Calculated properties

| Formula | Symmetry | Theory | Result |
|---|---|---|---|
| AgSbSiO$_{5}$ | Pnna, orthorhombic | r2SCAN | m$_{e}$*[001] 0.37 m₀; electron effective mass along the a axis 0.39 m₀; effective electron mass in the b direction 0.43 m₀ |
| Sr$_{2}$SnSbP | P2$_{1}$/m, monoclinic | r2SCAN+rVV10 | effective electron mass in the b direction 0.10 m₀; m$_{e}$* at 2° from c 0.30 m₀; electron effective mass at 2° from the normal to the bc plane 0.87 m₀ |
| RbU(BO3)2 | R-3 | r2SCAN+U | in-plane (ab) electron effective mass 1.6 m₀; m$_{e}$*[001] 9.1 m₀ |
| Ba$_{4}$TeSe$_{2}$S | Imma, orthorhombic | r2SCAN+rVV10 | electron effective mass along the a axis 0.42 m₀; effective electron mass in the b direction 0.42 m₀; m$_{e}$*[001] 0.52 m₀ |